Crystal  Case  Method  Remark  Energy change on ligand uptake [eV]
F-covered GaN(0001) having three F atoms for each four uppermost Ga  reaction Ga(OCH3)2* + F* + Si(CH3)3(OCH3)(g) → Ga(OCH3)3* + SiF(CH3)3(g) at a top Ga atom (originally bonded to 3 N and 3 F), A = 1.40 nm² per surface cell  RPBE//r2SCAN+rVV10  not checked against measurements; a state may be metastable; the polar slab has an unscreened field  -0.41
β-phase ZrF4(100)  reaction Zr(OiPr)3* + F* + iPrOH(g) → Zr(OiPr)4* + HF(g) at a top Zr atom (originally bonded to 6 F), A = 1.54 nm² per surface cell  HSE06-D3(BJ)//r2SCAN+rVV10  not checked against measurements; a state may be metastable  0.18